A surface Hf atom (bonded to 6 O, and to Cl of the adsorbate; 1.1 Å below the adsorbate-free surface's top heavy atom; one of 2 alike) beside intact adsorbed SiCl4 on clean m-HfO2(001) (coverage 0.95 per nm²) was studied in HSE06 ΔSCF on r2SCAN+rVV10 geometries (remark: its lab check passed, but had no case like this; the surface is metastable, as it has a lower form; its calibration, in a metal, may not carry over; at best metastable, as a reacted form is lower; less sure for a transition metal in a compound), where its EB(Hf 4f7/2) (adsorbate-free surface E_vac = 0, calibrated to one experimental line) equals 22.31 eV.